{"compound": "monoclinic MgAuBiTe3", "space_group": "P21/m, No. 11", "method": "DFT-HSE06", "computed band gap [eV]": 0.00}
{"compound": "orthorhombic Sr2In3 (100) surface", "space_group": "Fdd2, No. 43", "system": "11.3 Å thin film", "method": "SOGGA", "computed band gap [eV]": 0.00}
{"compound": "roterbärite (CuPdBiSe3)", "system": "(010) surface, 7.9 Å thin film", "method": "HISS", "computed band gap [eV]": 0.88}
{"compound": "orthorhombic MoPt", "space_group": "Pmma, No. 51", "method": "DFT-PBEsol", "computed band gap [eV]": 0.00}